Task: estimate the RPBE on rescaled r2SCAN geometries result for an isolated [110] wire in vacuum, 0.63 nm in diameter, of copper (Cu) (Fm3̄m) (longitudinal transport at 300 K, 7 atoms per period) (remark: not checked against measurements).
Answer: ballistic conductance at -0.2 eV relative to the Fermi level 4.97 G₀, ballistic conductance at -0.1 eV relative to the Fermi level 5.27 G₀, ballistic conductance at +0.1 eV relative to the Fermi level 5.99 G₀ and ballistic conductance at +0.2 eV relative to the Fermi level 5.71 G₀

Task: estimate the DFT-PBEsol result for P42/nmc ZrO₂ containing 3.12 cation% Al, 3.12 cation% Sc and compensating vacancies on 1.56% of O sites (fully relaxed, single Zr₃₀AlScO₆₃ SQS) (remark: not checked against measurements).
Answer: mean optical dielectric constant 5.50